Simulation summary

Within DD-PBE0 on HSE06 geometries, a vanadium-on-titanium substitution in anatase titania (I41/amd) (charge +2, spin 1/2, about C1 symmetry, nucleus: Ti with 6 O at 1.84 to 2.07 Å, 2.07 Å from the atom with the most spin) (remark: not checked against measurements; a lower, rearranged state exists) is found to have an e²qQ/h of ⁴⁷Ti of 20.7 MHz.